F/a-HfO2 at 6.7 F atoms nm⁻², F atom (bonded to N; one of 3 alike) of intact adsorbed NF3, surface concentration Γ = 0.84 nm⁻²
functional: r2SCAN+rVV10
remark: one small patch, and a learned potential made the glass; the surface is metastable, as it has a lower form; at best metastable, as a reacted form is lower
d(F–N): 1.37 Å
z coordinate relative to the highest non-hydrogen atom of the slab without adsorbate: -0.2 Å